Simulation summary

DFT (PBE) gives a neutral Sb vacancy in a sheet of BiSbTe3 (20-atom cell) (remark: doubtful) a workfunction of 4.36 eV.
TPSS predicts that a (1 1 0)-oriented thortveitite-type Cd2V2O7 surface (16.6 Å thick layer) (remark: doubtful: it includes the strain energy of another functional's geometry) has a surface energy γ of 0.35 J/m2.
DFT (PBE) gives a two-dimensional structure of HfZrTaS6 (remark: doubtful) a density of states N(E) averaged over approximately EF ± 0.4 eV of 0.325 states/eV per atom.
DFT (PBEsol) gives Zn substituting for Al in IrCuAl2 in P4/mmm (12.5% Zn) a density of states N(E) averaged over approximately EF ± 0.4 eV of 0.267 states/eV per atom.
DFT (PBEsol) predicts that Sc3Y2InAl3N9 in P31m has a hole effective mass (harmonic mean over directions) of 0.481 mₑ and a formation energy referenced to the P3m1 phases of ScInAlN3 and ScYAlN3 of -13.24 meV atom⁻¹.
DFT-LDA gives a C substitutional on N (site 2 of 2) in BN in P-6m2 (1/18 substitution) (remark: doubtful: it includes the strain energy of another functional's geometry) a ΔE_sub of 5.51 eV.
DFT (PBEsol) predicts that a N substitutional on O (4-fold site) in Ba2ZrPbO6 in I4/m (N doping level: 16.7%) has a theoretical widest DOS gap near the Fermi level EF of 1.078 eV and a theoretical energy of the lowest unoccupied state relative to the highest occupied state of 0.000 eV.
DFT-LDA predicts that a (1 0 0)-oriented GaAl2P2N surface in Imm2 (9.0 Å thick layer) (remark: doubtful: it includes the strain energy of another functional's geometry) has a surface energy γ of 1.05 J/m2.
DFT (r2SCAN) gives a W substitutional on Hf (site 1 of 2) in Hf3TiN4 in Pmmm (1/12 substitution) an a-axis length of 3.151 Å, a lattice constant b of 4.443 Å, a lattice parameter c of 6.283 Å, an average bond length at the dopant site (6 nearest neighbors) of 2.250 Å and a change in cell volume per atom of -0.821 %.
DFT (PBE) gives Fe3Co3NiPd2 in P31m (remark: doubtful: it includes the strain energy of another functional's geometry) a formation energy of 0.09 eV atom⁻¹.
DFT (PBE) gives a neutral vacancy on the Al sublattice in In2GaAlP4 in Pmm2 (32-atom cell, chemical potentials of the pure elements) a defect formation enthalpy ΔHf of 4.87 eV.
DFT (PBE) gives Hf2SnGeO8 in Pm a formation energy of -2.46 eV atom⁻¹.
DFT (PBE) gives Zn2InAl2GaO8 in Cm a mass density of 5.316 g/cm³, an average nearest-neighbor distance ⟨dNN⟩ of 1.944 Å, an a-axis length of 17.36 Å, a lattice constant b of 3.214 Å, a lattice parameter c of 5.606 Å and a β (conventional cell) of 96.48 deg.
DFT (r2SCAN) gives a (0 1 0)-oriented Y3Ru surface in Pnma (9.1 Å thick layer) (remark: doubtful: it includes the strain energy of another functional's geometry) a surface energy γ of 1.04 J/m2.
DFT (r2SCAN) predicts that a (0 1 0)-oriented Ni2AuAg surface in C2/m (8.3 Å thick layer) has a density of states N(E) averaged over approximately EF ± 0.2 eV of 0.747 states/eV per atom, a spin polarization around the Fermi energy of -52.38 % and a maximum spin magnetic moment on a single atom of 0.880 μ_B.
DFT (PBE) predicts that a (1 1 0)-oriented Ge surface in Ia-3 (H-terminated 7.4 Å slab) has an ionization potential (IP) of 4.50 eV.
PET-OMat-S (machine-learned potential) predicts that Zn2SSe in P3m1 has a cell volume per atom of 21.9 A^3/atom.
DFT (PBE) predicts that HfZrN2 in I4_1/amd has an a-axis length of 4.572 Å, a lattice parameter c of 9.137 Å, a mass density of 10.36 g/cm³, an average nearest-neighbor distance ⟨dNN⟩ of 2.258 Å and a min. internuclear distance of 2.248 Å.
optB86b-vdW gives a (11-20)-oriented CaGaGeH surface in P3m1 (8.3 Å thick layer) an electron affinity χ of 3.67 eV.
DFT (PBE) predicts that a neutral Ge vacancy in MoGeSi in I4mm (27-atom cell) has a density of states N(E) averaged over approximately EF ± 0.4 eV of 0.405 states/eV per atom.
WC predicts that a thin film exposing the (111) face of PtSn2 (approximately 11 Å thick) has a workfunction of 4.21 eV.
PBE0@PBE gives a (11-20)-oriented Pb2SSe surface in R-3m (8.6 Å thick layer) an ionization potential (IP) of 5.50 eV.
HSEsol predicts that In2Al3Sb5 in P1 has a theoretical widest DOS gap near the Fermi level EF of 0.970 eV and a theoretical energy of the lowest unoccupied state relative to the highest occupied state of 0.970 eV.
RPBE predicts that an In substitutional on Zn (7-fold site) in SrHfZn4Sb4 in P2/m (In doping level: 25%) has a density of states N(E) averaged over approximately EF ± 0.4 eV of 0.381 states/eV per atom.
DFT-LDA predicts that a Fe substitutional on Al in AlIn3N4 in P-43m (1/4 substitution) has a net spin magnetisation per cell of 4.975 μ_B and a maximum spin magnetic moment on a single atom of 3.824 μ_B.
DFT (PBEsol) predicts that Sb substituting for Si (site 2 of 2) in 4H-SiC in P63mc (1 in 16) has an a-axis length of 3.117 Å, a lattice parameter c of 10.17 Å, an average bond length at the dopant site (4 nearest neighbors) of 2.060 Å and a change in cell volume per atom of 2.807 %.
DFT (PBEsol) predicts that a (1 0 0)-oriented CoNiCu surface in Imm2 (3.7 Å thick layer) has a workfunction of 4.51 eV.
DFT-LDA predicts that a (1 0 0)-oriented t-ZrO2 surface (10.7 Å thick layer) has a surface energy γ of 1.49 J/m2. When ZrO2 (tetragonal, P42/nmc) is measured, the mean surface energy is 0.9 J/m² (powder, nanostructure, surface enthalpy, nanocrystalline, area from XRD crystallite size, oxide melt solution calorimetry).
r2SCAN+rVV10 predicts that Mn3ZnN in Pm-3m has a density of states N(E) averaged over approximately EF ± 0.4 eV of 0.682 states/eV per atom, a spin polarization around the Fermi energy of -11.35 % and a maximum spin magnetic moment on a single atom of 2.900 μ_B. Measurements on Mn3ZnN (phase not stated) find an ordered moment of 1.03 μB (for Mn, Mn_II site (one-third of Mn), low-temperature phase below 140 K, neutron diffraction).
MS2 gives an I substitutional on Se in a sheet of GaSe (1/18 substitution) (remark: doubtful: it includes the strain energy of another functional's geometry) a ΔE_sub of 2.01 eV.
DFT (PBEsol) gives a (0 0 1)-oriented diamond cubic Si surface (H-terminated 21.7 Å slab) an electron affinity χ of 4.08 eV.
DFT (PBEsol) gives a (11-20)-oriented BaPtZnGa surface in R3m (6.6 Å thick layer) a surface energy γ of 0.81 J/m2.